First-principles data

Q: What does r2SCAN+D3(BJ)+SOC give for PtCs₂Br₃F₃ (No. 42) (lattice fixed to that of Cs₂PtCl₃F₃)?
A: The theoretical minimum direct energy gap is 1.553 eV.

Q: What does HSE06 hybrid DFT give for Ba$_{2}$ZrTiO$_{6}$ (P4/mmm) (uniaxial strain ε = +1% along [001])?
A: The theoretical minimum direct energy gap is 3.754 eV.

Task: estimate the DFT (PBE) result for GeSi5 (P3m1) (+1% biaxial strain in the (0001) plane).
Answer: theoretical minimum direct energy gap 0.543 eV

Q: What does HSE06 hybrid DFT give for Ge$_{3}$Si (P$\bar{6}$m2) (uniaxial strain ε = +2% along [0001])?
A: The theoretical minimum direct energy gap is 1.064 eV.